crystal	symmetry	case	method	remark	result
HfO2/SiO2 on Si(001) (model 2)	-	O atom (bonded to 2 Si at 1.68 to 1.70 Å and 1 Hf at 2.38 Å; 1.6 Å into the amorphous SiO2 from the SiO2/HfO2 interface nearest the channel's lower face) in a stack	HSE06 ΔSCF	atoms' shifts narrowly missed their lab check; one small model of the interface	O 1s CLS (ref. mean BE inside a-SiO2 on the upper channel surface) 0.61 eV
carbon	Fd-3m	O_C center, charge -2, atom: O with 2 C at 1.37 Å, part of the defect	r2SCAN ΔSCF	such values missed their lab check	O 1s core-level binding energy shift relative to interstitial O in charge state 0 -2.09 eV; initial-state O 1s binding-energy shift with respect to the O interstitial with charge 0 -1.40 eV; O 1s XPS shift due to final-state effects (referenced to interstitial oxygen in the 0 charge state) -0.69 eV
hydroxylated α-Al2O3(0001), with 15.3 bridging OH per nm²	-	O atom (in a molecule with no bond to the surface; bonded to H and C; accepting 2 H bonds from O, donating an H bond to O) of intact adsorbed MeOH, coverage 0.73 per nm²	PBEsol ΔSCF on r2SCAN+rVV10 geometries	not checked against measurements	shift in oxygen 1s binding energy from that of oxygen bonded to hydrogen and carbon in methanol vapour -2.28 eV
low-density amorphous structure of InGaZnO4 at 5.53 grams per cubic centimetre	-	O atom (neighbours In at 2.07 Å (which has 4 O), Zn at 2.12 Å (4 O), In at 2.14 Å (5 O), In at 2.18 Å (5 O); 2.53 Å from the defect) at an O vacancy holding one H (charge +1; as H on metal; the missing O was bonded to 1 In, 1 Ga and 1 Zn; nearest metals Ga at 1.7 Å, Zn at 2.0 Å, In at 2.3 Å, Ga at 2.8 Å and Ga at 3.3 Å)	LAK ΔSCF on r2SCAN geometries	not checked against measurements; a learned potential made the glass; includes a lasting rearrangement of the glass; without the cell's charged background, about 0.2 eV higher per unit of positive charge	ΔBE(O 1s) relative to the O mean in the defect-free film 0.48 eV
beta-gallia	-	N_O center, charge +1, on the O site with 3 Ga at 1.84 to 1.94 Å, atom: O with 1 N at 1.56 Å and 3 Ga at 2.02 to 2.23 Å, 1.6 Å from the defect	PBEsol ΔSCF on r2SCAN geometries	such values missed their lab check	ΔE_B(O 1s) relative to the same site in the perfect lattice 2.54 eV; O 1s core-level shift with respect to the site-averaged pristine bulk value 2.65 eV
dried amorphous SiO2, with strained, exposed Si and 1.4 free OH per nm²	-	O atom (bonded to H and C; donating an H bond to O) of intact adsorbed EtCOOH, coverage 0.69 per nm²	PBEsol ΔSCF on r2SCAN+rVV10 geometries	not checked against measurements; one small patch, and a learned potential made the glass; the surface is metastable, as it has a lower form; at best metastable, as a reacted form is lower	core-level O 1s binding-energy shift (relative to O bonded to H and C in gaseous EtCOOH) -0.21 eV
monoclinic HfO2(010) between TiN(001) electrodes with 3.7 more O per nm²	-	O atom (bonded to 1 Ti at 1.98 Å and 2 Hf at 2.05 to 2.20 Å; 2.0 Å into the monoclinic HfO2(010) from the electrode's outer plane) in a stack	r2SCAN ΔSCF	atoms' shifts narrowly missed their lab check; one small model of the interface; the shift's zero is unsure by a few tenths of an eV	ΔE_B(O 1s) relative to the m-HfO2(010) average taken 3–5.5 Å from the metal electrode -0.47 eV
SiO2 on the polar faces of 4H-SiC (model 3)	-	O atom (bonded to 2 Si at 1.60 to 1.67 Å with an angle of 148°; 3.4 Å from the defect's centre; 1.6 Å into the amorphous SiO2 from the interface at the C face (000-1) of 4H-SiC) at interstitial C (charge -1; spin moment 1 μB; 0.4 Å into the amorphous SiO2 from the interface at the C face (000-1) of 4H-SiC) in a stack	r2SCAN ΔSCF on HSE06 geometries	atoms' shifts narrowly missed their lab check; one small model of the interface; the mean of any spin-split line; a lower structure may be missing	O 1s binding energy shift relative to the average inside the defect-free amorphous SiO2 -1.88 eV
amorphous In-Ga-O with In:Ga = 2:1	-	O atom (of those within 4 Å) whose 1s level changes most at an O vacancy (charge +2)	r2SCAN ΔSCF	not checked against measurements; a learned potential made the glass; without the cell's charged background, about 0.2 eV higher per unit of positive charge; some sites aren't minima in HSE06; some sites include a lasting rearrangement of the glass	avg. ΔBE(O 1s) (7 sites, vs. mean O BE of the defect-free film) 0.60 eV; O 1s core-level binding energy shift relative to the O average in the defect-free film (minimum over 7 sites) 0.12 eV; ΔBE(O 1s) relative to the O mean in the defect-free film (max of 7 sites) 1.27 eV
a-HfO2/a-In3GaZn2O8 stack	-	O atom (bonded to 3 Hf at 2.08 to 2.17 Å; 0.8 Å into the amorphous HfO2 from the interface) in a stack	HSE06 ΔSCF	atoms' shifts narrowly missed their lab check; one small model of the interface; includes this model's interface dipole	O 1s XPS peak shift towards higher binding energy from the average position inside the amorphous In3GaZn2O8 -0.05 eV
amorphous Ga-Zn-O with Ga:Zn = 1:2	-	O atom (neighbours Ga at 1.95 Å (which has 4 O), Zn at 1.99 Å (4 O), Zn at 2.14 Å (4 O), Zn at 2.15 Å (3 O); 2.77 Å from the defect) at an O vacancy holding one H (charge -1; as H on metal; the missing O was bonded to 2 Ga and 2 Zn; nearest metals Ga at 1.8 Å, Zn at 2.6 Å, Zn at 2.8 Å, Zn at 3.3 Å and Zn at 3.4 Å)	LAK ΔSCF on r2SCAN geometries	not checked against measurements; a learned potential made the glass; metals trap two of the electrons, and in HSE06 such forms are almost never as stable as charge +1; includes a lasting rearrangement of the glass; without the cell's charged background, about 0.2 eV higher per unit of positive charge	ΔBE(O 1s) relative to the O mean in the defect-free film -0.16 eV
amorphous In-Zn-O with In:Zn = 1:3	-	O atom (neighbours Zn at 1.93 Å (which has 4 O), Zn at 1.98 Å (4 O), Zn at 2.05 Å (4 O), In at 2.22 Å (6 O); 2.14 Å from the defect) at an O vacancy (charge +2; the missing O was bonded to 3 In and 1 Zn; nearest metals Zn at 1.7 Å, In at 2.6 Å, In at 2.7 Å, In at 2.8 Å and Zn at 3.2 Å)	LAK ΔSCF on r2SCAN geometries	not checked against measurements; a learned potential made the glass; includes a lasting rearrangement of the glass; without the cell's charged background, about 0.2 eV higher per unit of positive charge	ΔBE(O 1s) relative to the O mean in the defect-free film 0.09 eV
amorphous In-Zn-O with In:Zn = 1:5	-	O atom (neighbours Zn at 1.99 Å (which has 4 O), In at 2.05 Å (5 O), In at 2.12 Å (5 O); 3.88 Å from the defect) at an O vacancy holding two H (charge 0; as two H on metals; the missing O was bonded to 1 In and 3 Zn; nearest metals Zn at 2.0 Å, Zn at 2.1 Å, In at 2.4 Å, Zn at 2.6 Å and Zn at 2.6 Å)	r2SCAN ΔSCF	not checked against measurements; a learned potential made the glass	ΔBE(O 1s) relative to the O mean in the defect-free film -0.28 eV
Si(001)–SiO2 interface model 3	-	O atom (bonded to 2 Si at 1.63 to 1.65 Å with an angle of 132°; 3.3 Å from the defect's centre; 1.7 Å into the amorphous SiO2 from the interface) at an O vacancy (charge 0; 0.4 Å into the Si from the interface) in a stack	HSE06 ΔSCF	atoms' shifts narrowly missed their lab check; one small model of the interface	O 1s core-level shift (CLS) referenced to the same atom in the defect-free cell 0.03 eV
clean C54 TiSi2(001) surface	-	O atom (bonded to H and O, and to Ti of the surface) of intact adsorbed H2O2, coverage 0.64 per nm²	r2SCAN ΔSCF on r2SCAN+rVV10 geometries	not checked against measurements; the thin slab distorts; the surface is metastable, as it has a lower form; at best metastable, as a reacted form is lower	O 1s core-level shift relative to O bonded to H and O in gas-phase H2O2 (adsorbate-free surface's work function added) -3.94 eV; initial-state part of the O 1s shift (relative to O bonded to H and O in gaseous H2O2, after adding the adsorbate-free surface's work function) 1.24 eV; final-state (screening) part of the O 1s shift (relative to O bonded to H and O in gaseous H2O2, after adding the adsorbate-free surface's work function) -5.18 eV
OH-terminated m-HfO2(-111) (terminal OH: 2.3 nm⁻², bridging OH: 2.3 nm⁻²)	-	O atom (bonded to C and Si, and to Hf of the surface; one of 2 alike) of intact adsorbed SiPh(OMe)3, coverage 0.76 per nm²	HSE06 ΔSCF on r2SCAN+rVV10 geometries	not checked against measurements	core-level O 1s binding-energy shift (relative to O bonded to C and Si in gaseous SiPh(OMe)3) -0.19 eV
In2O3 with an amorphous structure	-	O atom (neighbours In at 2.09 Å (which has 6 O), In at 2.15 Å (5 O), In at 2.17 Å (5 O), In at 2.22 Å (6 O)), defect-free, quenched sample 4	r2SCAN ΔSCF	not checked against measurements; a learned potential made the glass	ΔBE(O 1s) relative to the O mean in the defect-free film 0.08 eV
a-HfO2/a-SiO2 between TiN(001) electrodes with 1.7 extra O atoms per nm²	-	O atom (bonded to 2 Si at 1.59 to 1.64 Å with an angle of 143°; 3.4 Å into the amorphous SiO2 from the electrode's outer plane) in a stack	LAK ΔSCF on r2SCAN geometries	atoms' shifts narrowly missed their lab check; one small model of the interface; the shift's zero is unsure by a few tenths of an eV; includes this model's interface dipole	E_B − ⟨E_B⟩ for O 1s (average taken in amorphous HfO2, 3–5.5 Å from the metal) 1.22 eV
O-precovered Ru(0001) (0.25 ML, hcp sites, 2×2)	-	O atom (bonded to O, and to 2 Ru of the surface) of intact adsorbed O3, coverage 0.99 per nm²	PBEsol ΔSCF on r2SCAN+rVV10 geometries	not checked against measurements; at best metastable, as a reacted form is lower	O 1s XPS chemical shift referenced to O bonded to O in gas-phase O3, with the work function of the surface without adsorbate added -5.04 eV
o-HfO2(100) on a-SiO2	-	O atom (bonded to 2 Si at 1.60 to 1.63 Å with an angle of 138°; 2.0 Å into the amorphous SiO2 from the interface) in a stack	PBEsol ΔSCF on HSE06 geometries	atoms' shifts narrowly missed their lab check; one small model of the interface; includes this model's interface dipole	shift in oxygen 1s binding energy from the average for atoms inside the orthorhombic-phase HfO2 1.02 eV; initial-state part of the O 1s shift (relative to the mean line inside the orthorhombic HfO2) -0.37 eV; final-state (screening) part of the O 1s shift (relative to the mean line inside the orthorhombic HfO2) 1.39 eV
slab of GaN with SiO2-covered polar faces	-	O atom (bonded to 1 H at 0.97 Å and 2 Si at 1.78 Å; 1.9 Å from the defect's centre; 2.8 Å into the amorphous SiO2 from the interface at the Ga face (0001) of GaN) at a Ga dangling bond (backed by three N) with added H (charge +2; 1.1 Å into the amorphous SiO2 from the interface at the Ga face (0001) of GaN) in a stack	HSE06 ΔSCF	atoms' shifts narrowly missed their lab check; one small model of the interface; the passivant doesn't stay bonded at the defect; a bond of the stack has broken; the defect has rebonded away from its first site	O 1s core-level shift (CLS) referenced to the same atom in the defect-free cell 4.54 eV
Al2O3 on GaN(0001)	-	O atom (bonded to 3 Al at 1.81 to 1.94 Å; 2.1 Å from the defect's centre; 4.7 Å into the amorphous Al2O3 from the interface at the Ga face (0001) of GaN) at an O vacancy (charge 0; 4.8 Å into the amorphous Al2O3 from the interface at the Ga face (0001) of GaN) in a stack	HSE06 ΔSCF	atoms' shifts narrowly missed their lab check; one small model of the interface; the glass has partly ordered	O 1s binding energy shift relative to the average inside the defect-free amorphous Al2O3 0.04 eV
bare, unpassivated (110) NiAl	-	O atom (bonded to N, and to Al of the surface) of intact adsorbed N2O, coverage 1.08 per nm²	PBEsol ΔSCF on r2SCAN+rVV10 geometries	not checked against measurements; at best metastable, as a reacted form is lower	O 1s BE shift (after adding the work function of the surface without adsorbates, reference: O attached to N in N2O vapor) -6.27 eV
clean (111) surface of aluminum	-	O atom (in CO; bonded to C) of the adsorbed product of the step Ru(dmbd)(CO)3 → Ru(dmbd)(CO)2* + CO* (dmbd = 2,3-dimethylbutadiene), coverage 0.91 per nm²	PBEsol ΔSCF on r2SCAN+rVV10 geometries	not checked against measurements; the product may have lower forms	ΔE_B(O 1s) with Φ of the adsorbate-free surface added, referenced to the O site bonded to C in gaseous Ru(2,3-dimethylbutadiene)(CO)3 -2.50 eV
Ir(111) surface with a 1/4 ML (2×2) oxygen overlayer in fcc hollow sites	-	O atom (bonded to C, and to Ir of the surface) of intact adsorbed Mo(CO)6, coverage 0.98 per nm²	r2SCAN ΔSCF on r2SCAN+rVV10 geometries	not checked against measurements; partly dissociated, with a bond stretched by over 18%; at best metastable, as a reacted form is lower; a bond of the surface opens	O 1s binding energy plus the adsorbate-free surface's work function, minus the 1s binding energy of O bonded to C in gaseous hexacarbonylmolybdenum -2.34 eV; initial-state part of the O 1s shift (relative to O bonded to C in gaseous hexacarbonylmolybdenum, after adding the adsorbate-free surface's work function) -0.03 eV; final-state (screening) part of the O 1s shift (relative to O bonded to C in gaseous hexacarbonylmolybdenum, after adding the adsorbate-free surface's work function) -2.31 eV
pristine β-Si3N4(0001)	-	O atom (in C5H7O2; bonded to C, and to Si of the surface; accepting an H bond from N; one of 2 alike) of reacted acetylacetone (enol) (split into C5H7O2 (on N and Si) and H (on N)), coverage 0.67 per nm²	r2SCAN ΔSCF on r2SCAN+rVV10 geometries	not checked against measurements; the surface is metastable, as it has a lower form; other products may be lower	O 1s BE shift (ref. C-bonded O in Hacac gas) -0.03 eV; initial-state part of the O 1s shift (relative to O bonded to C in gaseous Hacac) 1.14 eV; final-state (screening) part of the O 1s shift (relative to O bonded to C in gaseous Hacac) -1.17 eV
amorphous In-Zn oxide (In:Zn = 1:1)	-	O atom (of a hydroxyl; neighbours Zn at 1.96 Å (which has 4 O), Zn at 2.03 Å (5 O), Zn at 2.04 Å (4 O); H at 1.031 Å; 1.03 Å from the defect) at interstitial H (charge -1; as a hydroxyl; nearest metals Zn at 2.5 Å, Zn at 2.6 Å, Zn at 2.7 Å, In at 2.8 Å and Zn at 3.0 Å)	LAK ΔSCF on r2SCAN geometries	a learned potential made the glass; it may ionize in a larger cell; metals trap two of the electrons, and in HSE06 such forms are almost never as stable as charge +1; includes a lasting rearrangement of the glass; without the cell's charged background, about 0.2 eV higher per unit of positive charge	ΔBE(O 1s) relative to the O mean in the defect-free film 0.96 eV
amorphous In-Ga-O with In:Ga = 3:1	-	random atom, defect-free	LAK ΔSCF on r2SCAN geometries	not checked against measurements; a learned potential made the glass	avg. ΔBE(O 1s) (32 sites, vs. mean O BE of the defect-free film) 0.12 eV; O 1s core-level binding energy shift relative to the O average in the defect-free film (minimum over 32 sites) -0.74 eV; ΔBE(O 1s) relative to the O mean in the defect-free film (max of 32 sites) 0.97 eV; 1-sigma scatter of the oxygen 1s core-electron binding energy shift (ΔCEBE) across 32 sites 0.38 eV; chemical shift of the O 1s binding energy with respect to its average in the defect-free film, averaged over the 8 O atoms bound to 2 In and 1 Ga 0.27 eV; mean O 1s core-level binding-energy shift over the 6 sites bonded to 3 In (relative to the O mean in the defect-free film) -0.29 eV
amorphous mixed oxide of indium, gallium and zinc in the atomic proportions 1:3:6	-	O atom (neighbours Zn at 1.93 Å (which has 4 O), Zn at 1.95 Å (4 O), Zn at 2.01 Å (5 O), In at 2.45 Å (4 O); 3.71 Å from the defect) at an O vacancy holding one H (charge -1; as H on metal; the missing O was bonded to 1 In, 1 Ga and 2 Zn; nearest metals Ga at 1.9 Å, Zn at 2.0 Å, Zn at 2.3 Å, In at 2.9 Å and Zn at 3.5 Å)	HSE06 ΔSCF on r2SCAN geometries	not checked against measurements; a learned potential made the glass; it may ionize in a larger cell; metals trap two of the electrons, and in HSE06 such forms are almost never as stable as charge +1; without the cell's charged background, about 0.2 eV higher per unit of positive charge	ΔBE(O 1s) relative to the O mean in the defect-free film -1.16 eV
amorphous In-Ga-Zn oxide (In:Ga:Zn = 2:1:2)	-	O atom (neighbours Zn at 1.98 Å (which has 4 O), Zn at 2.03 Å (4 O), In at 2.18 Å (6 O), In at 2.23 Å (6 O)), defect-free, quenched sample 2	LAK ΔSCF on r2SCAN geometries	not checked against measurements; a learned potential made the glass	ΔBE(O 1s) relative to the O mean in the defect-free film -0.01 eV
HfO2-on-silicon system with (001) substrate orientation	-	O atom (bonded to 3 Hf at 2.10 to 2.14 Å; 3.4 Å from the defect's centre; 2.3 Å into the amorphous HfO2 from the interface) at a Si dangling bond (backed by three Si) with P in place of the Si (charge 0; 0.5 Å into the Si from the interface) in a stack	HSE06 ΔSCF	atoms' shifts narrowly missed their lab check; one small model of the interface	O 1s binding energy shift relative to the average inside the defect-free amorphous HfO2 -0.09 eV
amorphous HfO2 on amorphous In2O3	-	O atom (bonded to 2 In at 2.09 to 2.10 Å and 1 Hf at 2.16 Å; 4.0 Å from the defect's centre; 1.4 Å into the amorphous In2O3 from the interface) at an O vacancy with added 2 F (charge 0; 0.8 Å into the amorphous In2O3 from the interface) in a stack	PBEsol ΔSCF on HSE06 geometries	atoms' shifts narrowly missed their lab check; one small model of the interface	O 1s binding energy shift relative to the average inside the defect-free amorphous In2O3 -0.04 eV; initial-state component of the O 1s binding-energy shift, referenced to the average peak position inside the pristine a-In2O3 -0.14 eV; O 1s binding energy shift arising from final-state effects, relative to the average line inside the amorphous In2O3 in the absence of the defect 0.10 eV